First-principles data

crystal & system & functional & remark & activation energy E$_{a}$ with respect to the adsorbed reactant state [eV] & saddle-point energy relative to the separated-reactant asymptote [eV] & reverse barrier from the adsorbed products [eV] & effective barrier (largest energy rise from an earlier to a later state along the pathway, including desorption) [eV] \\
\hline
amorphous SiO2 with 1.4 free OH per nm² & etch step (*O)SiF3 + HF(g) + HF(g) → *OH + HF(g) + SiF4(g) (HF breaking the last Si-O back bond, with a second HF as the proton's relay; once the site has reacted with 2 HF), at the Si that starts bonded to F at 1.56, F at 1.57, F at 1.58 and O at 1.59 Å, whose 1.59 Å bond breaks, 1.45 nm² cell & HSE06-D3(BJ)//r²SCAN+rVV10 with a ωB97M-V cluster correction & r2SCAN+rVV10 missed its lab check on barriers; a higher saddle may lie on the way; one patch of a glass that a learned potential made; one site of one small amorphous model; the surface is metastable, as it has a lower form & 1.17 & 0.06 & 0.85 & 1.21 \\